Calculations on NdMn5Cu2O12 (Immm) with PBE+U yield a lattice constant a of 7.411 Å, a lattice constant b of 7.489 Å and a lattice constant c of 7.569 Å. With r²SCAN, we obtain for MgO (under an applied pressure of 20 GPa) a mean electronic relative permittivity of 2.926, a long-wavelength refractive index (mean over directions) of 1.711 and a birefringence (extraordinary less ordinary index) of 0.000. Experiment gives MgO (Fm-3m) at ambient pressure an electronic permittivity of 2.95 (table mostly at 300 K) and a refractive index of 1.736 (visible spectrum). With GGA-PBEsol, we obtain for CaMgCuS3 (P-62c) a formation energy of -1.10 eV per atom. Calculations on ordered Si0.5Ge0.5O2 (P63mc) with rigid-ion Morse (force field) yield a volume of 18.9 Å³ per atom. Calculations on VCr2AlO6 (R3) (+2% biaxial strain in the (0001) plane, other dimensions held) with HSEsol (remark: not the ground state) yield a calculated band gap of 3.10 eV. With GW (G0W0 from PBE), we obtain for CsSr2AsCl2 (P-6m2) (+1.5% [0001]/[1-100] shear strain) a calculated band gap of 1.07 eV. With GGA-PBEsol, we obtain for AgS4I (I41/a) a volume of 26.4 Å³ per atom. Calculations on HfZrO4 (Cmmm) with GGA-PBE yield a static dielectric constant of 33.9. In experiments on Hf0.5Zr0.5O2 (alloy, mixed orthorhombic/tetragonal), the static permittivity is 61 (298 K, 10 nm ALD film, oxygen-deficient (0.1 s ozone dose), 1 kHz, zero bias, small-signal capacitance). Calculations on ordered In0.5Ga0.5Sb (P3m1) (+3% [11-20]/[1-100] shear strain) with PET-MAD-S 1.6 (machine-learned potential) yield a lowest optical phonon at the zone centre (negative if imaginary) of 40.78 cm⁻¹. Calculations on SnSSe (P21/m) (+0.8% biaxial strain in the (100) plane) with PBE+D3(BJ) yield a lattice constant a of 5.866 Å, a lattice constant b of 3.788 Å, a lattice constant c of 6.544 Å, a density of 5.247 g/cm³, a mean distance to the nearest neighbour of 2.640 Å and a shortest distance from Sn to its first shell of neighbours of 2.598 Å. Calculations on CsScCl4 (P42/nmc) ((001) plane strained biaxially by +2%) with HSE yield a calculated band gap of 6.26 eV. With rSCAN, we obtain for TaSbO5 (I4mm) a calculated smallest direct gap of 2.473 eV. Calculations on ordered In0.5Al0.5Sb0.5As0.5 (Pmm2) with PET-MAD-S 1.6 (machine-learned potential) yield a bulk modulus of 54 GPa. Calculations on ordered In0.5Ga0.5N (P3m1) with MACE-MPA-0+D3(BJ) (machine-learned potential) yield a formation energy of -0.28 eV per atom. With GGA-PBEsol, we obtain for MgCuW2O8 (P2) a spin polarisation near the Fermi level of -80.29 %. With AM05, we obtain for Mg5ZnO6 (C2/m) (+1% biaxial strain in the (001) plane) an electron effective mass of 0.31 electron masses.